Calculated properties

According to rev-vdW-DF2, InN<sub>5</sub>Sc<sub>2</sub>Y<sub>2</sub> (R3m) has a computed bandgap energy of 0.56 eV. According to HISS, AgGa<sub>2</sub>LiS<sub>4</sub> (I-42m) ((001) in-plane biaxial strain of +2.4%) has a computed bandgap energy of 2.97 eV. At the HSEsol level, K<sub>2</sub>MgP<sub>2</sub>Sr (P-4m2) shows a computed bandgap energy of 1.84 eV. According to HSE06, As<sub>2</sub>Cu<sub>4</sub>Sr (R-3m) has a computed bandgap energy of 0.00 eV. According to HSE06, GaGeLa<sub>2</sub>Si<sub>2</sub> (P-6m2) has a computed bandgap energy of 0.00 eV. As measured, Si0.5Ge0.5 (alloy, amorphous) has an optical gap of 1.45 eV (film, hydrogenated a-Si,Ge:H, about 50 at.% Ge, glow discharge, Tauc plot). At the r²SCAN level, SiGe (Amm2) shows a computed bandgap energy of 0.66 eV. At the HISS+SOC level, Be<sub>2</sub>Bi<sub>3</sub>SbSi<sub>2</sub> (C2) shows a computed bandgap energy of 0.49 eV. According to HSE06, Al<sub>3</sub>RhS<sub>6</sub> (R-3) (+0.8% uniaxial strain parallel to [0001]) has a computed bandgap energy of 1.99 eV. According to DD-r²SCANH, vacancy-ordered double perovskite Br<sub>6</sub>Cs<sub>2</sub>Sn has a computed bandgap energy of 3.88 eV. At the HSE06 level, ordered Ba<sub>2</sub>Sb<sub>0.5</sub>As<sub>0.5</sub> (P4/mmm) (cell parameters taken from Sr<sub>4</sub>SbAs) shows a computed bandgap energy of 0.00 eV. At the HSE06 level, GaNTi<sub>2</sub> (R3m) shows a computed bandgap energy of 0.00 eV. According to HSE06, AsBaK (F-43m) has a computed bandgap energy of 1.56 eV.